Calculated properties

[transition-state theory on optB88-vdW//r²SCAN+rVV10] β-Si3N4(0001) with 6.0 OH and 6.0 NH per nm², carrying the product of O-H* + MoO2(acac)2 → O-MoO2(acac)* + Hacac, H2 adsorbed, 1.50 nm² cell, gas at 10 Pa (remark: not checked against measurements; the slab has a lower form): log10 of the equilibrium fractional coverage by the intact molecule, ignoring reactions (250 °C) = -7.4
[transition-state theory on ωB97M-V//r²SCAN+rVV10] amorphous SiO₂ surface with an OH density of 4.1 nm⁻², bis(cyclopentadienyl)ruthenium adsorbed, 1.45 nm² cell, gas at 10 Pa (remark: not checked against measurements; one patch of a glass that a learned potential made; the slab has a lower form): log10 of the equilibrium fractional coverage by the intact molecule, ignoring reactions (250 °C) = -3.5
[transition-state theory on optB88-vdW//r²SCAN+rVV10] bare TiN(100), bis(ethylbenzene)molybdenum adsorbed on a full inhibitor layer of acetic acid (bound by AcOH → C2H3O2* + ½ H2; 5.6 per nm²), less one molecule per cell,, 1.78 nm² cell, gas at 10 Pa (remark: not checked against measurements; with estimated vibrations): log10 of the equilibrium fractional coverage by the intact molecule, ignoring reactions (250 °C) = -3.0
[transition-state theory on r²SCAN+rVV10] clean (110) facet of W, HfCl4 adsorbed on a full inhibitor layer of butyl(dimethylamino)dimethylsilane (bound by SiMe2(nBu)(NMe2) → SiC8H20N* + ½ H2; 2.0 per nm²), 1.48 nm² cell, gas at 10 Pa (remark: not checked against measurements; with estimated vibrations): log10 of the equilibrium fractional coverage by the intact molecule, ignoring reactions (250 °C) = -9.4
[transition-state theory on optB88-vdW//r²SCAN+rVV10] amorphous HfO₂ surface with an OH density of 6.7 nm⁻², (benzene)(1,3-cyclohexadiene)ruthenium adsorbed, 1.19 nm² cell, gas at 10 Pa (remark: not checked against measurements; one patch of a glass that a learned potential made): log10 of the equilibrium fractional coverage by the intact molecule, ignoring reactions (250 °C) = -1.7
[transition-state theory on optB88-vdW//r²SCAN+rVV10] amorphous Al2O3 with 7.2 OH per nm², Mo(CO)6 adsorbed on a full inhibitor layer of butylamine (bound by BuNH2 + OH* → C4H10N* + H2O; 3.6 per nm²), 1.11 nm² cell, gas at 10 Pa (remark: not checked against measurements; one patch of a glass that a learned potential made; the slab has a lower form; with estimated vibrations): log10 of the equilibrium fractional coverage by the intact molecule, ignoring reactions (250 °C) = -7.0
[transition-state theory on rev-vdW-DF2//r²SCAN+rVV10] clean (110) facet of Mo, tricarbonyl(cycloheptatriene)molybdenum adsorbed on a full inhibitor layer of aniline (bound by aniline → C6H6N* + ½ H2; 2.6 per nm²), less one molecule per cell,, 1.54 nm² cell, gas at 10 Pa (remark: not checked against measurements; the adsorbed molecule has taken so much charge that it has all but reacted; with estimated vibrations): log10 of the equilibrium fractional coverage by the intact molecule, ignoring reactions (250 °C) = 0.0
[transition-state theory on optB88-vdW//r²SCAN+rVV10] W native oxide, modeled as a-WO₃ with 4.1 OH/nm², dicarbonyl(cyclopentadienyl)(ethyl)ruthenium adsorbed, 1.46 nm² cell, gas at 10 Pa (remark: not checked against measurements; one patch of a glass that a learned potential made): log10 of the equilibrium fractional coverage by the intact molecule, ignoring reactions (250 °C) = -6.1
[transition-state theory on rev-vdW-DF2//r²SCAN+rVV10] Cu2O(100) with 5.6 bridging OH per nm² (a model of copper's native oxide), carrying the product of O-H* + RuO4 → O-RuO3(OH)*, H2 adsorbed, 1.43 nm² cell, gas at 10 Pa (remark: not checked against measurements; the precursor's own reaction is doubtful): log10 of the equilibrium fractional coverage by the intact molecule, ignoring reactions (250 °C) = -7.9
[transition-state theory on rev-vdW-DF2//r²SCAN+rVV10] clean (0001) facet of Ru, MoCl5 adsorbed on a full inhibitor layer of 3-hexyne (bound by hexyne → C6H9* + ½ H2; 3.2 per nm²), 1.57 nm² cell, gas at 10 Pa (remark: not checked against measurements; each molecule is taken to wait as the bound ion; the adsorbed precursor is ionized, so this holds only at about one per cell; with estimated vibrations): log10 of the equilibrium fractional coverage by the intact molecule, ignoring reactions (400 °C) = -4.2
[transition-state theory on HSE06-D3(BJ)//r²SCAN+rVV10] amorphous TiO2 with 4.1 OH per nm², methoxo(methyl)bis(methylcyclopentadienyl)hafnium adsorbed, 1.46 nm² cell, gas at 10 Pa (remark: not checked against measurements; one patch of a glass that a learned potential made): log10 of the equilibrium fractional coverage by the intact molecule, ignoring reactions (250 °C) = -2.0
[transition-state theory on rev-vdW-DF2//r²SCAN+rVV10] clean (0001) facet of Co, MoCl5 adsorbed on a full inhibitor layer of acetic acid (bound by AcOH → C2H3O2* + ½ H2; 6.8 per nm²), 1.47 nm² cell, gas at 10 Pa (remark: not checked against measurements; each molecule is taken to wait as the bound ion; the adsorbed precursor is ionized, so this holds only at about one per cell; with estimated vibrations): log10 of the equilibrium fractional coverage by the intact molecule, ignoring reactions (400 °C) = -3.9